crystal, space group, system, theory, result
TaNb2WCo8 intermetallic, "P3m1, No. 156", -, DFT-LDA, DOS near E_F (about ±0.4 eV) 1.490 states/eV per atom
Cd2Hg4S3Se3, "Cm, No. 8", -, PET-MAD-S 1.6 (machine-learned potential), enthalpy of formation -0.42 eV/atom
Pb2SeTe, -, 2D slab, DFT-LDA, m_e* 0.14 m0
silver mercury fluoride (AgHgF3), "Pm-3m, No. 221", -, LDA (VWN), DOS near E_F (about ±0.2 eV) 0.186 states/eV per atom